formula  space group  functional  remark  magnetic moment [μB/atom]
cubic Zr-Mn-Ni compound ZrMnNi4  F-43m, No. 216  DFT-r2SCAN  -  0.85
Ni3Ga2Al  P1  DFT-r2SCAN  -  0.00
monoclinic potassium copper sulfide KCu5S3  C2/c, No. 15  DFT-r2SCAN  -  0.00
orthorhombic LiNa3O7P2  C2221, No. 20  r²SCAN+rVV10  -  0.00
hexagonal actinium iron silicide AcFe9Si4  P63/mmc, No. 194  DFT-r2SCAN  the magnetic order is undecided  1.37
rhombohedral BN2Sm  R-3c, No. 167  DFT-r2SCAN  4f moments left out  0.00
α-INTi  Pmmn, No. 59  rev-vdW-DF2  -  0.00
CrSn6Ge6Te13  P1  DFT-PBEsol  -  0.15